Computed values

Compound; Space group; Case; Theory; Remark; Top optical phonon [cm⁻¹]
YAuCuSi2; I-4m2; -; PBEsol; without LO-TO splitting; 478
BiAsO4; I41/a; -; rev-vdW-DF2; without LO-TO splitting; 761
GdCuO2; P63/mmc; (0001)-plane biaxial strain: -2%; r²SCAN; without LO-TO splitting; 729
VWAuPt; Pmmm; fixed VWRhPt cell; HSE06; without LO-TO splitting; 263